* gas-phase ion-pair process e⁻ + HfF3(OH) → HfF3⁺ + OH⁻ + e⁻: B2GP-PLYP-D3(BJ)//ωB97X-D3(BJ) (remark: not checked against measurements) thermochemical threshold Eth(0 K) 12.12 eV